First-principles data

* monoclinic Pb<sub>2</sub>Si<sub>7</sub>Ge [#8]: PET-OMAD-S (machine-learned potential) incompressibility 66 GPa
* orthorhombic Ti<sub>2</sub>NiPd [#65]: DFT (r2SCAN) incompressibility 168 GPa
* monoclinic Sc<sub>2</sub>Ni<sub>2</sub>Si [#15]: DFT-PBEsol incompressibility 130 GPa
* monoclinic CoCu<sub>3</sub>Ni [#8]: DFT-PBEsol incompressibility 190 GPa
* tetragonal Li<sub>2</sub>MgCdAs<sub>2</sub> [#115]: PET-MAD-S 1.6 (machine-learned potential) incompressibility 51 GPa
* WS3 [Pm-3m]: vdW-DF-C09 incompressibility 105 GPa
* monoclinic Y<sub>2</sub>Mn<sub>2</sub>Ga<sub>2</sub>B [#12]: DFT-PBEsol incompressibility 119 GPa
* monoclinic InGa<sub>3</sub>Al<sub>2</sub>P<sub>6</sub> [#5]: MACE-MPA-0 (machine-learned potential) incompressibility 83 GPa
* ScZrRuIr [Imm2]: DFT-PBEsol incompressibility 191 GPa
* HfMn2P2 [I4/mmm]: PET-OMat-S (machine-learned potential) incompressibility 194 GPa
* monoclinic Lu<sub>4</sub>Pd<sub>3</sub>PtSi<sub>4</sub> [#5]: PET-MAD-S 1.6 (machine-learned potential) incompressibility 113 GPa
* tetragonal LaSnSe [#139]: PET-OMAD-S (machine-learned potential) incompressibility 54 GPa
* trigonal Pb<sub>5</sub>CdS<sub>6</sub> [#164]: DFT-PBEsol incompressibility 64 GPa
* tetragonal Sr<sub>4</sub>SbTe<sub>2</sub>Cl [#139]: DFT-PBEsol incompressibility 32 GPa
* tetragonal SrPb<sub>2</sub>SnO [#123]: DFT (LDA) incompressibility 62 GPa
* monoclinic Sr<sub>6</sub>S<sub>5</sub>Se [#12]: DFT-PBEsol incompressibility 52 GPa
* monoclinic Ni<sub>8</sub>Ga<sub>2</sub>Sb [#12]: DFT-PBEsol incompressibility 193 GPa
* monoclinic W<sub>4</sub>S<sub>6</sub>TeSe [#6]: GFN1-xTB (tight binding) (remark: doubtful: it relaxed to a cell whose proportions differ from the given one's by over 8%) incompressibility 69 GPa
* orthorhombic Cs<sub>2</sub>CuAs [#63]: hybrid DFT (HSE06) incompressibility 17 GPa
* SbH4Br [P4/nmm]: vdW-DF-C09 incompressibility 25 GPa
* monoclinic Ag<sub>2</sub>HgSiS<sub>3</sub>Se [#8]: DFT-PBEsol incompressibility 58 GPa
* AlB2-type YB<sub>2</sub> [#191]: PET-OMat-S (machine-learned potential) incompressibility 150 GPa
* tetragonal Ag<sub>3</sub>CuAl<sub>2</sub> [#99]: DFT-PBEsol incompressibility 113 GPa
* tetragonal Sn<sub>5</sub>BiSb<sub>4</sub> [#139]: PET-OMat-S (machine-learned potential) incompressibility 50 GPa